Compound & Space group & Theory & Result \\
\hline
La4FeAu & C2/c & DFT-r2SCAN & saturation magnetization 0.041 T; degree of spin polarisation at the Fermi energy 2 % \\
Na$_{2}$Hf(PO$_{4}$)$_{2}$ & P$\bar{3}$, no. 147 & DFT-r2SCAN & average Na Bader charge 0.91 e; average Hf Bader charge 2.84 e; average P Bader charge 3.88 e; average O Bader charge -1.55 e \\